Calculated properties

At the DD-RSH-CAM level, a C_Al center in zincblende AlSb shows a r_min(C–Sb), charge state q = +1 of 2.32 Å and a displacement of C from the lattice site in charge state +1 of 0.03 Å.